Simulation summary

1. In₂CuSe₃S (space group #1): r2SCAN+rVV10 formation energy from the elements -0.51 eV atom⁻¹